First-principles data

O-vacancy defect in low-density a-InGaZnO4 (5.53 g cm⁻³), model 4 (168 atoms/cell), Fermi level at EC, reservoir ½O2 by r²SCAN (remark: a learned potential made the glass; not checked against measurements; corrected for the glass's own relaxation) -> E_form,min + E_mig (long-range), charge +2 3.66 eV